Formula  Symmetry  System  Theory  Remark  Result
zinc-blende GeSi  #216  Ge-site Bi (Bi$_{\mathrm{Ge}}$)  r²SCAN with HSE06 band edges + a hydrogenic model with r²SCAN's band mass  spin-orbit coupling matters here, and is left out; this method missed its lab check  transition level above valence band (+1/0) 1.07 eV; transition level below conduction band (+1/0) 0.02 eV
Ta$_{3}$Al$_{2}$C  #213  r2SCAN structure  HSE06 + Boltzmann transport with a constant mean free path  the same calculation in r2SCAN missed its lab check  ordinary weak-field Hall coefficient at 295 K (negative if electron-like) -16.6 ×10⁻¹⁰ m³/C